Q: What does HSE06 give for Ta2Mo (space group Fmmm)?
A: The calculated energy band gap is 0.00 eV.

Q: What does r2SCAN give for TiAuZn2 (space group P4/mmm)?
A: The calculated energy band gap is 0.00 eV.

Q: What does PBE0+SOC give for MgIn2SnAs4 (space group I-42m) (at a pressure of 0.5 GPa)?
A: The calculated energy band gap is 1.39 eV.

Q: What does r2SCAN+D3(BJ) give for ZnN6 (space group P2_1/c) (+1.5% strain along the [010] axis, no transverse cell relaxation)?
A: The calculated energy band gap is 3.86 eV.

Q: What does HSE06 give for ScZrP (space group P4/nmm)?
A: The calculated energy band gap is 0.00 eV.

Q: What does HSEsol give for ordered Sc0.75In0.25N (space group P4/mmm) (uniaxially strained by +1.5% along [001])?
A: The calculated energy band gap is 1.31 eV.

Q: What does BLYP give for ilmenite-type zinc metatitanate?
A: The calculated energy band gap is 3.08 eV.
As measured, ZnTiO3 (R-3) has a band gap of 3.06 eV.

Task: estimate the LDA result for Sr2TeBr2 (space group R-3m) (uniaxially strained by +1.5% along [0001]).
Answer: calculated energy band gap 2.55 eV